Simulation summary

With rev-vdW-DF2, we obtain for solid-phase OsF₆ (orthorhombic molecular crystal, Pnma (No. 62), Z = 4) (remark: the crystal's vibrations may need more k-points; the crystal's electronic state is unsure) a Γ-point frequency of the lowest optical branch of 26 1/cm.
With rev-vdW-DF2, we obtain for solid Rh(C6H8)(C5H4Me) (C6H8 has SMILES C1=CCCC=C1) (molecular crystal, space group P21/c, 4 formula units per primitive cell, hypothetical packing copied from the Ir analogue) a Γ-point frequency of the lowest optical branch of 20 1/cm.
Calculations on solid Ti(C4H12AsClN2)(NMe2)Cl3 (C4H12AsClN2 has SMILES CN(C)[As](Cl)N(C)C) (P21/c molecular crystal with 4 formula units in the primitive unit cell) with rev-vdW-DF2 yield a Γ-point frequency of the lowest optical branch of 19 1/cm.